Computed values

Zn3BeO4 (space group I-42m) by r²SCAN => shear modulus G 61 GPa, Young's modulus (Y) 164 GPa
IrSb3 (space group Im-3, cubic) by r2SCAN+rVV10 => bulk modulus K 112 GPa [expt.: bulk modulus = 105 GPa (skutterudite, powder, 298 K, Birch fit below 10 GPa, B0' fixed at 6, high-pressure XRD)]